Simulation summary

- Ti2Ge2O7 [C2/m]: r2SCAN (remark: doubtful: it relaxed to a cell whose proportions differ from the given one's by over 8%) magnetization M 0.18 Bohr magnetons per atom
- Te2AsPI2 [Pm]: rVV10 maximum zone-centre vibrational frequency of the computational cell 256.8 cm^-1, mixing enthalpy with respect to P3m1 TeAsI and P3m1 TePI -1.362 meV per atom